r²SCAN predicts that Cl at a (101̄1)[12̄10] STGB in hcp Ru (substituting for Ru, 1.52 solute atoms per nm²) has a smallest distance between an chlorine atom and any ruthenium atom of 2.31 Å, a Bader charge of the Cl solute of -0.53 e and a solute-induced expansion normal to the boundary (relative to the clean boundary) of 0.01 Å. transition-state theory on optB88-vdW//r2SCAN+rVV10 gives the reaction Hf(OiPr)4 → C12H27HfO4* + H* (by C-H scission; Hf(OiPr)4 = tetraisopropoxohafnium) on clean Mo(110) (1.54 nm² cell, gas at 10 Pa) (remark: r2SCAN+rVV10 missed its lab check on sticking probabilities; with estimated vibrations) a common logarithm of the net per-site reaction rate in s⁻¹ at 150 °C, competition from other reactions ignored of 4.1, a common logarithm of the net per-site reaction rate in s⁻¹ at 250 °C, competition from other reactions ignored of 4.1, a common logarithm of the net per-site reaction rate in s⁻¹ at 350 °C, competition from other reactions ignored of 4.0 and a common logarithm of the net per-site reaction rate in s⁻¹ at 450 °C, competition from other reactions ignored of 4.0. ωB97M(2)//PBE0-D3(BJ) gives the gas-phase reaction Zr(NMe2)(OMe)3 → Zr(OMe)3 + NMe2 (remark: not checked against measurements) a bond dissociation enthalpy (BDE) at 298 K of 354.2 kJ/mol. GGA-PBEsol gives the Σ41 (443)[1-10] symmetric tilt grain boundary in fcc Ir (remark: the same calculation in r2SCAN missed its lab check; a lower structure may exist) a grain boundary formation energy of 1.587 J m⁻². r2SCAN + harmonic transition-state theory predicts that a single H atom inserted into amorphous MoN (mean over cells, no tunneling) (remark: not checked against measurements; an unconverged hop may be higher; for H in metallic glasses such barriers are mostly above the measured ones; a learned potential made the glass; may be off by several orders of magnitude) has a log10 diffusivity (m²/s, 25 °C) of -28.5, a log10 diffusivity (m²/s, 100 °C) of -24.1 and a log10 diffusivity (m²/s, 400 °C) of -16.1. ωB97X-D3(BJ) gives gaseous GaMe3 (name: trimethylgallium (TMGa)) a r(Ga-C) (center to ligand) of 1.972 Å and a bond angle ∠(C–Ga–C) of 120 degrees. transition-state theory on optB88-vdW//r2SCAN+rVV10 predicts that the reaction C4H12NOSi* + H2O → C4H13NOSi + OH* at a full inhibitor layer of bis(dimethylamino)dimethylsilane (bound by SiMe2(NMe2)2 + H* → SiC4H12N* + C2H7N; 3.1 per nm²) on amorphous Ta₂O₅ with 4.7×10¹⁴ OH/cm² (1.27 nm² cell, gas at 10 Pa) (remark: r2SCAN+rVV10 missed its lab check on layers' densities and losses; a lower path may exist; one patch of a glass that a learned potential made; the products lie above the transition state; the slab has a lower form) has an Arrhenius activation energy for reaction from the adsorbed state (250 °C) of 0.64 eV, a log k (base 10, k in s⁻¹) for the surface reaction from the adsorbed state at 250 °C of 6.6 and a log10 of the reaction probability per surface collision at 250 °C of -9.3. ωB97M-V//r2SCAN+rVV10 gives NH3 adsorbed on Ge(111), with one Cl on each top Ge atom (coverage 0.80 per nm², intact) (remark: not checked against measurements) an adsorption energy (negative if bound) of -0.12 eV.